compound & symmetry & system & functional & work function [eV] & observed \\
\hline
Au3Ag2CuIn2 & Cm & (010) surface, 4.5 Å film & DFT-r2SCAN & 4.7 & - \\
Ta-Ni compound Ta5Ni8 & R-3m, rhombohedral & (10-11) surface, 12.2-Å-thick slab & optB88-vdW & 4.2 & - \\
Ba-Ga-Al compound BaGa3Al & I4mm, tetragonal & (100) surface, 9.1-Å-thick slab & r2SCAN+SOC & 3.5 & - \\
Sc2ZrN3 & P-3m1 & (10-10) surface, 11.0 Å film & DFT-HSE06 & 4.0 & - \\
Ca-Ni-In compound CaNi2In2 & I4/mmm, tetragonal & (100) surface, 4.3-Å-thick slab & vdW-DF & 3.2 & - \\
Mg-Pt compound Mg5Pt3 & I4/mcm, tetragonal & (101) surface, 7.0-Å-thick slab & r2SCAN+SOC & 3.7 & - \\
Fe2Pd8Sb (iron palladium antimonide) & C2/m, monoclinic & (100) surface, 13.3-Å-thick slab & DFT-HSE06 & 4.3 & - \\
(001) χ-Fe5C2 surface & - & 9.7-Å-thick slab & DFT-PBEsol & 4.6 & - \\
Ru-In compound RuIn3 & Pnma, orthorhombic & (100) surface, 10.9-Å-thick slab & HISS & 4.3 & - \\
Mg-Zr-Ti compound Mg2Zr2Ti & I4/mmm, tetragonal & (110) surface, 6.4-Å-thick slab & DFT-HSE06 & 3.6 & - \\
Nb-Cr-Fe compound Nb5Cr4Fe & P4/mmm, tetragonal & (101) surface, 12.0-Å-thick slab & MGGAC & 3.9 & - \\
Fe & R-3m & (0001) surface, 13.5 Å film & DFT-HSE06 & 4.6 & Fe (α, Im-3m): work function = 4.5 eV (polycrystal, Richardson value with fitted prefactor, thermionic emission) \\